Calculated properties

r²SCAN gives Au3SbO4 (P-43n) (remark: doubtful) a mean distance from the Au site to its 4 nearest neighbours of 2.353 Å.